Simulation summary

1. InAl₃As₄ (space group P4̄3m, #215), tantalum replacing aluminum, ordered alloy: r²SCAN Bader charge of the Ta atom (defect charge +2) 1.61 e, Bader charge of the Ta atom (defect charge +1) 1.47 e, Bader charge of the Ta atom (defect charge 0) 1.29 e